First-principles data

LDA predicts that a phosphorus-on-tellurium substitution (3-fold site) in rhombohedral PbSb2Te4 (R-3m) (1 in 16) has a substitution energy of 0.91 eV. PBE gives a boron-on-carbon substitution (site 1 of 5) in rhombohedral Hf2WTi2C5 (R3m) (20% B) a density of states N(E) averaged over approximately EF ± 0.4 eV of 0.302 states/eV per atom. PBE predicts that a (001) slab of rock-salt SrO (13.0 Å film) has a surface energy γ of 0.51 J/m². LDA predicts that NiAs-type CrTe has a density of states N(E) averaged over approximately EF ± 0.4 eV of 0.816 states/eV per atom, a spin polarisation in the vicinity of the Fermi level of 16.94 % and a largest on-site spin moment of 3.058 μB. Measurements on it find an ordered moment of 2.45 μB (NiAs type, for Cr).